Calculated properties

formula	space group	system	method	remark	result
GaN	-	defect pair of gallium-site silicon and a nitrogen self-interstitial, lowest-energy configuration for each charge state	hybrid DFT (HSE06)	the pair may not be bound; not checked against measurements	minimum eigenvalue of the elastic dipole tensor P(q = +2), electron chemical potential at the VBM (positive for a defect that expands the host) 7.8 eV; middle of the three eigenvalues of the elastic dipole P, charge state q = +2, Fermi level pinned at the VBM, P > 0 for expansion 9.1 eV; highest elastic dipole principal value for the defect with charge +2, Fermi level at the top of the valence band (expansion positive) 17.0 eV
3C-SiC	F$\bar{4}$3m	defect pair of silicon-site boron and a carbon-on-silicon antisite defect, lowest-energy configuration for each charge state	DFT (r2SCAN)	not checked against measurements	minimum eigenvalue of the elastic dipole tensor P(q = +1), electron chemical potential at the VBM (positive for a defect that expands the host) -22.7 eV; middle of the three eigenvalues of the elastic dipole P, charge state q = +1, Fermi level pinned at the VBM, P > 0 for expansion -20.9 eV; highest elastic dipole principal value for the defect with charge +1, Fermi level at the top of the valence band (expansion positive) -9.9 eV
monoclinic HfO$_2$	-	defect pair of hafnium-site strontium and hafnium-site tantalum, lowest-energy configuration for each charge state	DFT (r2SCAN)	the supercell may bias an open shell's anisotropy; not checked against measurements	lowest principal elastic dipole moment at charge 0 (positive sign: defect expands the lattice) 8.4 eV; intermediate principal elastic dipole component, charge 0 (sign convention: positive = expansive) 12.3 eV; P$_1$ in the 0 charge state (elastic dipole principal values ordered P$_1$ ≥ P$_2$ ≥ P$_3$, positive for dilatation of the crystal) 20.6 eV